DFT results

r2SCAN+rVV10 run on RhCuZn2Sb2 [I-42d] finished: net moment = 0.00 μB/atom
r²SCAN run on ZrRuTe [Pnma] finished: net moment = 0.00 μB/atom
an optimally tuned hybrid (PBE-based) run on Li2Cd2S3 [R-3m] finished: tuned share of exact exchange at short range = 23.7 %, spread of the Wannier function that it's tuned on = 2.92 Å²
r2SCAN+rVV10 run on AlSiTe [R-3m] finished: net moment = 0.00 μB/atom
r²SCAN run on Ti2BC [C2/m], slab: large finished: adsorption energy of F by r2SCAN = -2.78 eV
r²SCAN run on LiCu5As2S8 [Pm], (100) face finished: surface energy = 0.29 J/m2
HSE run on TeSeO4 [Ima2] finished: computed least direct gap = 4.31 eV, computed band gap with spin-orbit coupling = 4.04 eV
r2SCAN+rVV10 run on K2PdSb2 [Cmcm], (021) face finished: surface energy = 0.45 J/m2